First-principles data

According to RPBE, C diffusion along the symmetric tilt grain boundary of hcp Ru with boundary plane (11-23) and tilt axis [1-100] (remark: the same calculation in r2SCAN missed its lab check) has an energy of the segregated solute minus that at its most stable site in bulk Ru of -1.06 eV.